Simulation summary

According to HSE06, nickel-site gold (Au_Ni) (12-fold site) in Cu6LaNi6 (C2/m) (site fraction 1/12) has a substitution energy E_sub of -0.47 eV.